We ran B1WC on InAl3PSb3 (Pmm2, No. 25) and found that its calculated largest gap near EF is 1.213 eV and its calculated HOMO-LUMO gap is 1.213 eV.